ordered Ga<sub>0.75</sub>Al<sub>1.25</sub>O<sub>3</sub> (Imma, No. 74) by HSE06 => volume 10 Å³ per atom
Rh<sub>3</sub>Pt<sub>2</sub>Ga<sub>2</sub> (Ibam, No. 72) by r2SCAN => formation energy -0.4 eV per atom
Li<sub>2</sub>Cd<sub>29</sub>Sn<sub>2</sub>Te<sub>32</sub> (P-4m2, No. 115) by r2SCAN => shear modulus 9 GPa, Young's modulus 24 GPa
ordered BeGe<sub>0.5</sub>Si<sub>0.5</sub>As<sub>2</sub> (I-4, No. 82) by HSE06 => calculated least direct gap 1.72 eV, calculated band gap with spin-orbit coupling 1.15 eV
Si<sub>17</sub>O<sub>6</sub>N<sub>14</sub>(102) (P2<sub>1</sub>, No. 4) by r2SCAN => surface energy 2.1 J/m²
TaNbSi4 (P6422), dilute Cu solute by r2SCAN => heat of solution of Cu 0.75 eV, heat of solution of Cu at saturation 0.96 eV, change of volume by one atom of Cu 1.1 Å³, excess of the heat at saturation over that from the element 0.21 eV
HfGeSe (P4/nmm, No. 129) by r²SCAN+rVV10 => density 9.81 g/cm³, energy above competing phases -54 meV/atom, cohesive energy 5.57 eV/atom, states at Fermi level 0.11 per eV per atom [measured: density 9.8 g/cm³ (tetragonal, X-ray density from lattice parameters)]
ordered Sr<sub>0.5</sub>Ca<sub>0.5</sub>Bi<sub>3</sub> (Fm-3m, No. 225) by r²SCAN+rVV10 => calculated band gap 0.0 eV
Ta<sub>2</sub>Au<sub>2</sub>C (P-3m1, No. 164) by r2SCAN => volume 15 Å³ per atom
Cr23C6-type Fe23B6 (Fm-3m), (110) surface by r2SCAN => surface energy 2.6 J/m²
Sr<sub>5</sub>La<sub>2</sub>Pd<sub>17</sub> (P3m1, No. 156) by r2SCAN => volume 20 Å³ per atom
InGa<sub>6</sub>Sb<sub>29</sub> (P3m1, No. 156) by r²SCAN+rVV10 => net magnetic moment 0.0 μB per atom